DFT results

Task: estimate the r²SCAN result for interstitial H in amorphous In-Ga-Zn-O with an In:Ga:Zn atomic ratio of 1:4:1 (charge state +1, OH group bound to Ga (1.94 Å) and Zn (2.04 Å) through O, H···O distance to the next O 2.44 Å) (remark: a learned potential made the glass; this method's wavenumbers just missed their lab check).
Answer: harmonic O-H stretch wavenumber 3689 cm-1, O-H bond length 0.970 Å and Bader charge of H 0.60 e

Q: What does r²SCAN give for interstitial H in amorphous In-Ga oxide (In:Ga = 2:1) (charge -1, as a hydroxyl whose O is bonded to In at 2.12 Å, Ga at 2.17 Å, In at 2.52 Å, with the next O 2.2 Å from H) (remark: a learned potential made the glass; this method's wavenumbers just missed their lab check)?
A: The harmonic O-H stretch wavenumber is 3620 cm-1, the O-H bond length is 0.972 Å and the Bader charge of H is 0.58 e.

Task: estimate the r²SCAN result for interstitial H in a-InGaZnO4 cooled at a rate of 3 K ps⁻¹ (charge state +1, OH group bound to Zn (1.96 Å) and In (2.17 Å) through O, H···O distance to the next O 1.77 Å) (remark: a learned potential made the glass; this method's wavenumbers just missed their lab check).
Answer: harmonic O-H stretch wavenumber 3354 cm-1, O-H bond length 0.983 Å and Bader charge of H 0.59 e

Task: estimate the r²SCAN result for interstitial H in amorphous In-Ga-Zn-O with an In:Ga:Zn atomic ratio of 3:1:2 (charge state -1, OH group bound to Ga (1.84 Å) and In (2.21 Å) through O, H···O distance to the next O 2.08 Å) (remark: a learned potential made the glass; this method's wavenumbers just missed their lab check).
Answer: harmonic O-H stretch wavenumber 3718 cm-1, O-H bond length 0.966 Å and Bader charge of H 0.60 e

Task: estimate the r²SCAN result for interstitial H in amorphous In-Ga-Zn-O with an In:Ga:Zn atomic ratio of 3:1:1 (q = -1, O–H group with O–In = 2.21, 2.30, 2.32 Å and H···O = 2.0 Å to the next O) (remark: a learned potential made the glass; this method's wavenumbers just missed their lab check).
Answer: harmonic O-H stretch wavenumber 3497 cm-1, O-H bond length 0.978 Å and Bader charge of H 0.61 e

Task: estimate the r²SCAN result for interstitial H in amorphous In2O3 (charge -1, as a hydroxyl whose O is bonded to In at 2.24 Å, In at 2.31 Å, In at 2.44 Å, with the next O 2.46 Å from H) (remark: a learned potential made the glass; this method's wavenumbers just missed their lab check).
Answer: harmonic O-H stretch wavenumber 3638 cm-1, O-H bond length 0.972 Å and Bader charge of H 0.57 e

Q: What does r²SCAN give for H interstitial in amorphous In-Ga-O (In:Ga = 1:2) (charge state -1, H forms a hydroxyl on an O with two Ga neighbours (1.87, 2.00 Å), nearest other O 1.89 Å from H) (remark: a learned potential made the glass; this method's wavenumbers just missed their lab check)?
A: The harmonic O-H stretch wavenumber is 3421 cm-1, the O-H bond length is 0.982 Å and the Bader charge of H is 0.62 e.

Task: estimate the r²SCAN result for interstitial H in amorphous In-Ga-Zn-O with an In:Ga:Zn atomic ratio of 5:1:3 (charge state -1, H forms a hydroxyl on an O with one Zn (2.02 Å) and two In neighbours (2.30, 2.55 Å), nearest other O 2.15 Å from H) (remark: a learned potential made the glass; this method's wavenumbers just missed their lab check).
Answer: harmonic O-H stretch wavenumber 3587 cm-1, O-H bond length 0.975 Å and Bader charge of H 0.59 e